DFT results

## freestanding ZrO2 membrane with (101) faces and 3 cation layers, derived from the tetragonal P42/nmc polymorph, indexed on a 3.6 × 3.6 × 5.2 Å cell, with 4 H2O taken up on each face per 45 Å² cell
r2SCAN+rVV10 results
remark: not checked against measurements
mean bond length of O bound to 3 cations (at the surface): 2.08 Å
mean Bader charge of O bound to 3 cations (at the surface): -1.29 e
mean bond length of O bound to 4 cations (at the surface): 2.25 Å
mean Bader charge of O bound to 4 cations (at the surface): -1.33 e
mean bond length of OH bound to 1 cation (at the surface): 2.13 Å
mean Bader charge of OH bound to 1 cation (at the surface): -0.70 e

## a free-standing (110) film of 8 cation layers cut from polar orthorhombic (Pca21) Hf0.5Zr0.5O2, polar axis c, Hf and Zr in alternate planes, with 2 H2O taken up on each face per 37 Å² cell
r2SCAN+rVV10 results
remark: not checked against measurements; sensitive to the arrangement of H
mean bond length of O bound to 3 cations (at the face with the lower vacuum level): 2.09 Å
mean Bader charge of O bound to 3 cations (at the face with the lower vacuum level): -1.32 e
mean bond length of OH bound to 1 cation (at the face with the lower vacuum level): 1.99 Å
mean Bader charge of OH bound to 1 cation (at the face with the lower vacuum level): -0.67 e
mean bond length of OH bound to 2 cations (at the face with the lower vacuum level): 2.18 Å
mean Bader charge of OH bound to 2 cations (at the face with the lower vacuum level): -0.70 e

## a free-standing (111) film of 5 cation layers cut from cubic (Fm-3m) HfO2, at -1.5% biaxial strain, bare, held to its symmetry
r2SCAN+rVV10 results
remark: not checked against measurements; keeps its phase only while its symmetry is held
mean bond length of O bound to 3 cations (at the surface): 2.19 Å
mean Bader charge of O bound to 3 cations (at the surface): -1.35 e
mean bond length of O bound to 4 cations (at the surface): 2.16 Å
mean Bader charge of O bound to 4 cations (at the surface): -1.35 e

## a free-standing (001) film of 6 cation layers cut from β (C2/m) Ga2O3, indexed on a 12.2 × 3.0 × 5.8 Å cell, 2×1 cell, with 4 H2O taken up on each face per 37 Å² cell
r2SCAN+rVV10 results
remark: not checked against measurements
mean bond length of O bound to 3 cations (at the surface): 1.88 Å
mean Bader charge of O bound to 3 cations (at the surface): -1.30 e
mean bond length of O bound to 4 cations (at the surface): 2.01 Å
mean Bader charge of O bound to 4 cations (at the surface): -1.31 e
mean bond length of OH bound to 1 cation (at the surface): 1.83 Å
mean Bader charge of OH bound to 1 cation (at the surface): -0.64 e